Calculations on Cs2CeSm2S6 in C2/m, no. 12 with r²SCAN+rVV10 yield an average Cs Bader charge of 0.82 e, an average Ce Bader charge of 1.98 e, an average Sm Bader charge of 1.95 e and an average S Bader charge of -1.25 e.
Calculations on La2YbS4 in I-42d, no. 122 with r²SCAN shifted to the HSE06 gap yield a refractive index at 589 nm (E ⊥ c) of 3.31 and a RI at 589 nm (along c) of 3.65.